Simulation summary

Task: estimate the DFT (PBE) result for LiSrAlIn₂P₄ [P4̄2m, #111] (remark: doubtful: it includes the strain energy of another functional's geometry).
Answer: ΔH_mix relative to LiSrIn₃P₄ (P4̄3m) and LiSrAl₃P₄ (P4̄3m) -11.47 meV per atom